First-principles data

When YPt2Sn2 (P4/nmm) is calculated with r2SCAN, the average Bader volume per Y atom is 17.3 Å^3, the average Bader volume per Pt atom is 25.9 Å^3 and the average Bader volume per Sn atom is 19.8 Å^3.
We ran r2SCAN+rVV10 on monoclinic Cs₂Li₂PbBr₆ (No. 12) and found that its average Bader volume per Cs atom is 41.5 Å^3, its average Bader volume per Li atom is 4.1 Å^3, its average Bader volume per Pb atom is 25.1 Å^3 and its average Bader volume per Br atom is 45.9 Å^3.